| Formula | Space group | System | Theory | Remark | Result |
|---|---|---|---|---|---|
| monoclinic hafnium dioxide | - | Ti_Hf–Zr_Hf complex, charge 0, atom: Zr with 7 O at 2.05 to 2.26 Å, part of the defect | PBEsol ΔSCF on r2SCAN geometries | such values missed their lab check, which had only other elements | ΔEB(Zr 3d) relative to Zr_Hf (q = 0) 0.05 eV |
| bare GaSb(110) | - | etch step (*Sb)2(*SbH)GaCl → the surface without it + GaCl(g) (GaCl leaving; once the site has reacted with 1 HCl), 1.58 nm² cell | rev-vdW-DF2//r2SCAN+rVV10 | not checked against measurements | energy of reaction with the products at infinite separation 1.53 eV; desorption energy (E_des) of the gas-phase product 0.83 eV |
| 4H-carborundum | P63mc, #186 | Mg_Si–F_i complex, lowest-energy configuration for each charge state | HSEsol | not checked against measurements | (-1/0) charge transition level above the VBM 1.13 eV; pressure coefficient of the energy separation from the VBM up to the (0/-1) level 4 meV/GPa; pressure dependence of the (0/-1) level depth below EC, d(EC − ET)/dP -2 meV/GPa |
| the reaction Ru(EtCp)2* → Ru(cyclo[C(CHCH3)CHCHCHCH])(EtCp)* + H* on Ru(0001) precovered with 7.5 CO per nm² | - | 1.59 nm² cell | rev-vdW-DF2 | this method missed its lab check on clean surfaces' barriers | activation energy from the adsorbed reactant 0.47 eV; ΔETS relative to the clean surface (gas-phase reference for both) -0.39 eV |
| polar orthorhombic (Pca21) ZrO2 with Lu on 6.25% of the cation sites and compensating vacancies on 1.56% of the O sites | - | (001)-oriented film at 0% epitaxial strain, biaxial, one Zr30Lu2O63 special quasirandom structure, uniform switching through the t-phase | DFT (LDA) | not checked against measurements | barrier height for polarization switching 28.0 meV per formula unit; energy of the switched state relative to the initial state, with the dopant sites unchanged 7.9 meV per formula unit; Ps = ΔP/2 along the c axis 51.2 μC/cm² |
| hydrogenated amorphous silicon, with 10% H (modelled as H12Si108) | - | reaction Si-Si + CH3OH → Si-OCH3 + H-Si of one molecule with one Si-Si bond, at one 2.29 Å bond picked as typical, with the attacked Si bonded to 2 H and 2 Si, and the leaving Si to 4 Si at angles of 101°, 103° and 132° to the bond, with the molecule beside it, before it reacts | r2SCAN+rVV10 | a learned potential made the glass | distance between the attacked and leaving Si atoms 2.31 angstrom; distance of the molecule's oxygen atom from the attacked silicon atom 2.61 angstrom; separation of the migrating hydrogen from the molecule-derived oxygen 0.97 angstrom; distance d(Si–H) between the leaving and transferred atoms 3.32 angstrom |
| Zn2SnO4 (P4122) with Hf on 6.25% of the Zn sites (1.5×10²¹ cm⁻³) | - | periodic array of neutral dopants, site beside 6 O, at the undoped r2SCAN lattice, site symmetry 2, no spin-orbit coupling | HSE06 on r2SCAN geometries | this method missed its lab check; another form is close in energy, and other methods may prefer it | calculated Eg(doped) − Eg(undoped), taken between host-like band edges -0.235 eV |
| pristine amorphous Al2O3 surface | - | one impact of a neutral 15 eV Ar atom, θi = 0°, aim point 0.1 Å off the centre of the largest gap between the top atoms, impact parameters 0.60 Å to O (1.6 Å below the top) and 1.78 Å to Al (1.7 Å below the top), T = 0 K, depth zero at the host's topmost atom and positive inward | r2SCAN molecular dynamics | one trajectory, not a mean; a learned potential made the glass | ΔE_pot at 1.3 fs -0.03 eV; ΔE_pot at 8.9 fs 0.12 eV; ΔE_pot at 16.7 fs 1.62 eV; ΔE_pot at 25.7 fs 5.60 eV; ΔE_pot at 42.9 fs 8.28 eV; ΔE_pot at 77.6 fs 10.07 eV |
| Li+Sc co-substituted ZnO in the zinc blende structure (cation site fractions: Li 16.7%, Sc 16.7%) | - | cell and ions relaxed to zero stress, single Zn32Li8Sc8O48 SQS cell | r2SCAN+rVV10 | - | effective CN of Zn 3.9; average bond length lav of Zn 1.964 angstrom; effective CN of Sc 4.0; average bond length lav of Sc 1.981 angstrom; effective CN of Li 3.8; average bond length lav of Li 1.961 angstrom |
| monoclinic zirconium oxide | - | Hf_Zr–O_i complex, charge -1, spin 1/2, about C1 symmetry, nucleus: Zr with 8 O at 2.06 to 2.37 Å, 2.35 Å from the atom with the most spin | DD-PBE0 on HSE06 geometries | this charge is never the stable one; the isotropic part lacks core polarization | b(⁹¹Zr) (axial hf coupling, A∥ = a + 2b) -0.39 MHz |
| amorphous SiO2 bearing 4.1 fluorine atoms per square nanometer | - | Hf atom (bonded to 11 C and O, and to F of the surface) of intact adsorbed Hf(MeCp)2Me(OMe), surface coverage 0.69 nm⁻² | PBEsol ΔSCF on r2SCAN+rVV10 geometries | not checked against measurements; one small patch, and a learned potential made the glass; the surface is metastable, as it has a lower form; partly dissociated, with a bond stretched by over 18%; less sure for a transition metal in a compound | core-level Hf 4f7/2 binding-energy shift (relative to Hf bonded to O and 11 C in gaseous Hf(MeCp)2Me(OMe)) 0.94 eV |
| bare TiN (100) substrate | - | C atom (in C12H29N3Ta; bonded to 3 H and C; one of 7 alike) of the adsorbed product of the step Ta(NtBu)(NEt2)3 → Ta(NtBu)(NEt2)2* + NEt2*, surface coverage 0.86 nm⁻² | PBEsol ΔSCF on r2SCAN+rVV10 geometries | not checked against measurements; the product may have lower forms; the hole is probably overscreened in this small cell | core-level C 1s binding-energy shift (relative to C bonded to 3 H and C in gaseous Ta(NtBu)(NEt2)3, C-C 1.53 Å, after adding the adsorbate-free surface's work function) -1.19 eV |